Calculated properties

compound & space group & case & method & remark & result \\
\hline
gaseous FeCl(CO)4 & - & name: tetracarbonylchloroiron & G0W0@ωB97X-D3(BJ)//ωB97X-D3(BJ) & not checked against measurements & binding energy of occupied level 19 (counted from the highest, with levels of like energy grouped) 17.6 eV; binding energy of occupied level 20 (counted from the highest, with levels of like energy grouped) 19.7 eV; binding energy of occupied level 21 (counted from the highest, with levels of like energy grouped) 20.2 eV; binding energy of occupied level 22 (counted from the highest, with levels of like energy grouped) 23.4 eV; binding energy of occupied level 23 (counted from the highest, with levels of like energy grouped) 35.8 eV \\
GaP & - & Pt_Ga, charge -2, spin 1/2, about Cs symmetry, nucleus: P with 4 Ga at 2.36 to 2.38 Å, 6.03 Å from the atom with the most spin & r2SCAN on HSE06 geometries & the isotropic part lacks core polarization & isotropic ³¹P hyperfine coupling a 45.0 MHz; axial ³¹P hyperfine coupling b (A∥ = a + 2b) 5.36 MHz \\
α-cristobalite SiO2(101) with 4.9 NH2 per nm² & - & reaction N-H* + SiH(NMe2)3 → N-SiH(NMe2)2* + HNMe2 (first ligand exchange), 1.63 nm² cell & rev-vdW-DF2//r2SCAN+rVV10 & r2SCAN+rVV10 missed its lab check on barriers; the surface is metastable, as it has a lower form & activation barrier (from the adsorbed state) 1.43 eV; transition-state energy (relative to the separated reactants) 0.65 eV; reverse barrier (from the adsorbed products) 1.39 eV; overall barrier (largest rise from any state to a later one, desorption included) 1.43 eV \\
pristine Mo(110) & - & C atom (bonded to 3 H and C; one of 6 alike) of intact adsorbed SiH2(NHtBu)2, adsorbed at a surface density of 0.65 × 10¹⁴ per cm² & r2SCAN ΔSCF on r2SCAN+rVV10 geometries & its lab check passed, but had no case like this; at best metastable, as a reacted form is lower & core-level C 1s binding energy (from the Fermi level, calibrated to one measured line) 284.66 eV \\
anatase TiO2 & I41/amd & Cu on Ti's site, net spin 3 μB at charge 0 and 2 μB at charge -1 & HISS & the same atoms are lower as another defect; such values missed their lab check & relaxation energy (charge 0, from the geometry of charge -1) 1.36 eV; Huang Rhys factor (charge 0, from the geometry of charge -1) 31; effective phonon energy (charge 0, along the 0/-1 configuration coordinate) 39 meV; relaxation energy (charge -1, from the geometry of charge 0) 1.13 eV; Huang Rhys factor (charge -1, from the geometry of charge 0) 25; effective phonon energy (charge -1, along the 0/-1 configuration coordinate) 40 meV \\
monoclinic ZrO2 & P21/c, monoclinic & nearest-neighbor N_O–Ga_Zr pair, charge +1, spin 1/2, on the O site with 3 Zr at a mean 2.09 Å, about C1 symmetry, nucleus: Zr with 6 O at 2.03 to 2.30 Å and 1 N at 2.23 Å, 2.23 Å from the atom with the most spin & HSE06 & this charge is never the stable one; the isotropic part lacks core polarization & axial ⁹¹Zr hyperfine coupling b (A∥ = a + 2b) 0.50 MHz \\
uptake of one C7H6O3 by aqueous [WO3(OH)]⁻ to form [WO2(C7H4O3)(OH)(H2O)]⁻ & - & ligand, in any protonation state: salicylate & ωB97M-V/SMD//B3LYP-D4 with no outer waters & not checked against measurements, and ωB97M-V/SMD's mean absolute error on binding constants is 9.3 log units & log10 of the equilibrium constant at 25 °C 1.9; standard Gibbs energy of reaction at 25 °C -11.0 kJ/mol \\
interstitial O near the interface of SiO2 on Si0.75Ge0.25(001) strained to Si & - & 1.9 Å into the amorphous SiO2 from interface 1, bonded to 1 Ge + 2 Si at charge +1, bonded to 2 Si at charge -2, Fermi level at the VBM of Si0.75Ge0.25, against O2 molecules & HSE06 & one site in one model; its depth differs with its charge; not checked against measurements & formation energy (charge +1) -2.74 eV \\
4H-SiC & P63mc & Mg on Si's site next to Mg on Si's site, on the quasi-cubic site of Si and the quasi-cubic site of Si, net spin 2 μB at charge -2 and 1 μB at charge -3 & DD-r2SCAN & the spin is unsure; the pair isn't bound at some charges; such values missed their lab check & relaxation energy (charge -2, from the geometry of charge -3) 0.27 eV; Huang Rhys factor (charge -2, from the geometry of charge -3) 3.7; effective phonon energy (charge -2, along the -2/-3 configuration coordinate) 60 meV; relaxation energy (charge -3, from the geometry of charge -2) 0.40 eV; Huang Rhys factor (charge -3, from the geometry of charge -2) 5.3; effective phonon energy (charge -3, along the -2/-3 configuration coordinate) 69 meV \\
monoclinic (P21/c) Hf0.5Zr0.5O2 with La on 6.25% of the cation sites and H on 3.12% of the anion sites & - & stress-free, one quasi-random Hf15Zr15La2O62H2 cell & r2SCAN+rVV10 & not checked against measurements & energy relative to the polar Pca21 phase -11.4 meV per formula unit \\
Ta2C & P-3m1, trigonal & vacancy-mediated migration of niobium, on the Ta sublattice, in a pair with one Ta vacancy & RPBE on r2SCAN geometries & not checked against measurements; activation energies built on it missed their lab check & migration barrier (within the (001) plane) 3.07 eV; upper bound on the migration barrier (in all three dimensions) 5.69 eV; top of the highest hop in which the guest moves (above the lowest guest-vacancy pair) 2.61 eV \\
the gas-phase insertion Ti(CH3)Cl3 + SiF2 → Ti(SiClF2)(CH3)Cl2 & - & - & ωB97M-V//ωB97X-D3(BJ) & this method missed its lab check on activation energies & activation enthalpy at 298 K (from separated reactants, singlet path) 2.1 kJ/mol \\